Computed values

subsurface interstitial H under the TiN(100) surface, 1.4 H atoms/nm², most stable site 2.15 to 4.3 Å deep
functional: RPBE on rescaled rev-vdW-DF2 geometries
remark: the same calculation in rev-vdW-DF2 missed its lab check on pure metals
absorption energy (H taken from gaseous ½ H2, negative if exothermic): 2.45 eV

boron interstitial in the subsurface region of Mo(111), 1.9 boron atoms per nm², in the most stable of the sites lying 2.15 to 4.3 Å under the surface
functional: BEEF-vdW on rescaled rev-vdW-DF2 geometries
remark: the same calculation in rev-vdW-DF2 missed its lab check on pure metals
absorption energy (B taken from gaseous BH3 minus 3/2 H2, negative if exothermic): 0.44 eV
energy relative to B on the surface: 1.37 eV

fluorine interstitial in the subsurface region of Pd(111), 1.7 fluorine atoms per nm², in the most stable of the sites lying 2.15 to 4.3 Å under the surface
functional: rev-vdW-DF2
remark: this method missed its lab check on pure metals; a host atom moved far off its site
absorption energy (F taken from gaseous HF minus ½ H2, negative if exothermic): 3.42 eV
energy relative to F on the surface: 2.98 eV

subsurface fluorine occupying an interstitial position in Si-terminated ZrSi2(021), lattice axes ordered c < a < b, 1.6 F/nm², most favourable site in the 2.58–5.16 Å subsurface region
functional: RPBE on rescaled rev-vdW-DF2 geometries
remark: the same calculation in rev-vdW-DF2 missed its lab check on pure metals
absorption energy (F taken from gaseous HF minus ½ H2, negative if exothermic): 1.92 eV
energy relative to F on the surface: 3.07 eV